According to r2SCAN, In4 La5 Pd1 (space group #123) has a V/N of 29.6 Å^3/atom.